reaction Ti(N(CH3)2)2Cl2* → Ti(N(CH3)2)2Cl* + Cl* on Al-terminated Al3Ti(110) precovered with 17.1 Al per nm², 1.4 nm² of surface per periodic cell by harmonic transition-state theory on RPBE//rev-vdW-DF2 (remark: may be too fast, as any rise to the separated fragments isn't counted; the reactant is unbound in this method, so this means little) -> log₁₀ of the forward rate constant kf (s⁻¹) at 200 °C 11.7, log₁₀ of the forward rate constant kf (s⁻¹) at 300 °C 12.0, log₁₀ of the forward rate constant kf (s⁻¹) at 400 °C 12.2